According to hybrid DFT (HSE06), the H-H pair (H_i–H_i) in cubic diamond (carbon) has a total magnetisation (charge state 0) of 0 Bohr magnetons.

At the r2SCAN+rVV10 with HSE06 band edges level, O on the P site (O_P) in Sr3ScP3 (P21/c) (on the 4e position, fractional coordinates 0.38, 0.08, 0.66) shows a ZPL energy for hole capture by the 0 charge state of 1.94 eV, a relaxation energy E_rel (hole capture, initial charge 0) of 0.55 eV, an average phonon energy ⟨ħω⟩ for hole trapping at a defect of charge 0 of 30 meV, a lower bound on the electron–phonon coupling strength (Huang–Rhys S) for hole capture at defect charge 0 of 18.5, a classical nonradiative hole-trapping barrier (defect charge 0 before capture) of 0.87 eV and a PL peak position for radiative hole capture by the 0 charge state of 1.39 eV.